Computed values

According to PET-MAD-S 1.6 (machine-learned potential), GaAl3O6 in R-3 has a cell volume per atom of 9.3 A^3/atom.